Computed values

Neutral V_Ti in intermetallic TiCrCo2 (P4/mmm) (simulation box of 32 atoms) was studied in PBEsol+DMFT, where its maximum long-time d-shell magnetic moment in the paramagnetic phase equals 3.034 μB and its largest unscreened (instantaneous) d-shell local moment equals 3.416 μB.

the silver zinc bromide Ag2ZnBr4 (P-42m) was studied in GGA-PBEsol, where its theoretical density equals 4.883 g cm⁻³, its mean nearest-neighbour distance equals 2.487 Å, its lattice parameter along the a axis equals 6.046 Å, its c-axis lattice parameter equals 5.589 Å and its average bond length from Ag to its 4 closest atoms equals 2.657 Å.

intermetallic Ni4Mn3Fe (I4/mmm) was studied in GGA-PBEsol, where its compression modulus equals 147 GPa.

Within r²SCAN+rVV10, Cd_Fe in perovskite strontium ferrate(IV) (on 1 of 7 sublattice sites) is found to have an average DOS within approximately ±0.4 eV of the Fermi level of 0.106 states/eV per atom, a DOS spin polarization near EF of 54.55 %, a total spin magnetic moment of the cell of 22 μB and a largest single-site spin moment (m_max) of 3.007 μB.